First-principles data

| compound | symmetry | case | method | N(E) within ~0.2 eV of EF [states/eV per atom] | spin polarization around the Fermi energy [%] | highest spin moment of any atom [μ_B] |
|---|---|---|---|---|---|---|
| Co2Zr3Mg | P4/mmm, tetragonal | (101) surface, 8.8 Å film | HSE06 | 0.446 | 13.55 | 1.629 |